Simulation summary

At the r²SCAN level, hafnium tin oxide (HfSn3O8) (space group P1, No. 1) (in the unit cell of HfZr3O8) shows a mean nearest-neighbour distance of 2.009 angstrom and a ⟨d⟩ from the Sn site to its 7 NNs of 2.187 angstrom.
According to r²SCAN, lanthanum copper oxide (La4CuO7) (space group C2/m, No. 12) (ε = +1.6% along [100], all other strain components zero) has a mean nearest-neighbour distance of 2.206 angstrom, a shortest O–neighbor distance in the first coordination shell of 1.918 angstrom and a maximum first-shell bond length around oxygen of 2.548 angstrom.